DFT results

According to PET-MAD-S 1.6+D3(BJ) (machine-learned potential), SnRb₂Cl₂Br₄ (space group C2/m) has a K0 of 16 GPa.